Calculated properties

InP (F-43m), P vacancy at the In-core 90° Shockley partial, Burgers vector 1/6⟨112⟩, line along ⟨110⟩, glide plane (111), core structure: glide set, with the double-period reconstruction, one defect per 16.7 Å of line by DFT (r2SCAN) (remark: not checked against measurements) => bulk defect level (+1/-1) above E_v 0.76 eV
GaSb (F-43m), substitutional Cu on the Ga site at the Sb-core 90° Shockley partial, Burgers vector 1/6⟨112⟩, line along ⟨110⟩, glide plane (111), core structure: glide set, with the double-period reconstruction, one defect per 17.3 Å of line by DFT (r2SCAN) (remark: not checked against measurements) => bulk defect level (0/-1) above E_v 0.05 eV, bulk defect level (-1/-2) above E_v 0.14 eV
SiC (P63mc), Fe substituting for Si at the C-core basal-plane 30° Shockley partial, 4H polytype, Burgers vector 1/3⟨1-100⟩, line along ⟨11-20⟩, glide plane (0001), core structure: glide set, with its core atoms paired along the line, one defect per 12.3 Å of line by DFT (r2SCAN) (remark: not checked against measurements; an electronic state is unsure) => (0/-1) transition level above the bulk valence band maximum for the defect at the dislocation core 1.20 eV, bulk defect level (+1/0) above E_v 0.52 eV, bulk defect level (0/-1) above E_v 0.84 eV
ZnS (F-43m), S_Zn at the perfect screw dislocation, Burgers vector 1/2⟨110⟩, line along ⟨110⟩, core structure: shuffle set, in the middle of a six-membered ring, one defect per 15.2 Å of line by DFT (r2SCAN) (remark: not checked against measurements) => (+1/0) transition level above the bulk valence band maximum for the defect at the dislocation core 0.16 eV, (0/-2) transition level above the bulk valence band maximum for the defect at the dislocation core 1.13 eV, bulk defect level (+1/0) above E_v 0.29 eV, bulk defect level (0/-1) above E_v 1.50 eV, bulk defect level (-1/-2) above E_v 1.82 eV
Si (Fd-3m), Au interstitial at the interstitial-type Frank partial dislocation, Burgers vector 1/3⟨111⟩, line along ⟨110⟩, fault plane (111), core structure: 5/7 ring, with every atom fourfold, one defect per 15.4 Å of line by DFT (r2SCAN) (remark: not checked against measurements) => (+1/0) transition level above the bulk valence band maximum for the defect at the dislocation core 0.34 eV, bulk defect level (+1/0) above E_v 0.68 eV, bulk defect level (0/-1) above E_v 0.70 eV
GaP (F-43m), Te on P's site at the P core of the Lomer edge dislocation, Burgers vector 1/2⟨110⟩, line along ⟨110⟩, glide plane (001), core structure: 5/7 ring, one defect per 15.4 Å of line by DFT (r2SCAN) (remark: not checked against measurements; includes the potential of a charged line, which depends on the cell; the crystal between the cell's cores is strongly sheared) => (+1/-1) transition level above the bulk valence band maximum for the defect at the dislocation core 1.01 eV
BAs (F-43m), Ge on B's site at the As core of the 90° Shockley partial, Burgers vector 1/6⟨112⟩, line along ⟨110⟩, glide plane (111), core structure: glide set, with the double-period reconstruction, one defect per 13.5 Å of line by HSE06 on r2SCAN geometries (remark: not checked against measurements; includes the potential of a charged line, which depends on the cell) => (+1/-1) transition level above the bulk valence band maximum for the defect at the dislocation core 0.46 eV
GaAs (F-43m), interstitial F at the As core of the perfect 60° dislocation, Burgers vector 1/2⟨110⟩, line along ⟨110⟩, glide plane (111), core structure: glide set, with a 5/7 ring and a single period, one defect per 16.0 Å of line by HSE06 on r2SCAN geometries (remark: not checked against measurements; includes the potential of a charged line, which depends on the cell) => (+1/-1) transition level above the bulk valence band maximum for the defect at the dislocation core 0.85 eV
Ge (Fd-3m), Pd on Ge's site at the 30° Shockley partial, Burgers vector 1/6⟨112⟩, line along ⟨110⟩, glide plane (111), core structure: glide set, with its core atoms paired along the line, one defect per 16.1 Å of line by DFT (r2SCAN) (remark: not checked against measurements) => (0/-1) transition level above the bulk valence band maximum for the defect at the dislocation core 0.17 eV, bulk defect level (+1/0) above E_v 0.03 eV, bulk defect level (0/-1) above E_v 0.31 eV